First-principles data

Q: What does DFT-r2SCAN give for SrCaMgIn7 [Pmm2]?
A: The formation energy per atom is -0.37 eV/atom.

Task: estimate the DFT-r2SCAN result for Ca2PtZn [Amm2].
Answer: formation energy per atom -0.70 eV/atom

Q: What does DFT-r2SCAN give for AgAs2O6 [C2/c]?
A: The formation energy per atom is -1.05 eV/atom.

Q: What does DFT-r2SCAN give for ZnNi3Fe2O8 [Cm]?
A: The formation energy per atom is -1.40 eV/atom.

Task: estimate the r2SCAN+rVV10 result for Hg3Al2Te6 [C2].
Answer: formation energy per atom -0.33 eV/atom

Task: estimate the DFT-PBE result for Sc3TlC [Pm-3m].
Answer: formation energy per atom -0.63 eV/atom

Task: estimate the DFT-r2SCAN result for Li2AgTl [F-43m].
Answer: formation energy per atom -0.22 eV/atom

Task: estimate the DFT-r2SCAN result for BaRh3Pb2 [P6/mmm].
Answer: formation energy per atom -0.28 eV/atom

Task: estimate the DFT-r2SCAN result for NaRh2B2 [Fddd].
Answer: formation energy per atom -0.33 eV/atom

Task: estimate the r2SCAN+rVV10 result for PbAuI3 [R-3].
Answer: formation energy per atom -0.39 eV/atom

Q: What does DFT-r2SCAN give for Mg2Ga2O5 [C2/m]?
A: The formation energy per atom is -2.48 eV/atom.

Task: estimate the DFT-r2SCAN result for Ba2TeBrCl2 [I4/mmm].
Answer: formation energy per atom -2.42 eV/atom

Q: What does r2SCAN+rVV10 give for K2PtBr6 [P21/c]?
A: The formation energy per atom is -1.15 eV/atom.
In experiments on K2PtBr6 (Fm-3m), the formation enthalpy is -1040 kJ/mol (single crystal, 298 K).

Task: estimate the DFT-PBE result for La2PdTe3 [P3m1].
Answer: formation energy per atom -1.30 eV/atom

Task: estimate the DFT-r2SCAN result for Ba3BiMnF5 [R-3m].
Answer: formation energy per atom -3.23 eV/atom

Q: What does r2SCAN+rVV10 give for CsSb2S4 [P-1]?
A: The formation energy per atom is -0.65 eV/atom.

Task: estimate the DFT-r2SCAN result for GdZrNbB6 [P6_3/mmc].
Answer: formation energy per atom -0.79 eV/atom

Q: What does DFT-PBE give for La5Sn3 [I4/mcm]?
A: The formation energy per atom is -0.70 eV/atom.

Q: What does r2SCAN+rVV10 give for NaAlTe2 [I4/mcm]?
A: The formation energy per atom is -0.81 eV/atom.

Q: What does r2SCAN+rVV10 give for Dy2SeS2 [Immm]?
A: The formation energy per atom is -2.34 eV/atom.

Q: What does r2SCAN+rVV10 give for Na5AuSb2 [Pmma]?
A: The formation energy per atom is -0.48 eV/atom.

Q: What does DFT-r2SCAN give for Sr2Rh2Sn [Fdd2]?
A: The formation energy per atom is -0.54 eV/atom.

Q: What does r2SCAN+rVV10 give for TaTeCl [P31m]?
A: The formation energy per atom is -0.76 eV/atom.

Task: estimate the r2SCAN+U result for Fe9Si3O16 [R3m].
Answer: formation energy per atom -2.04 eV/atom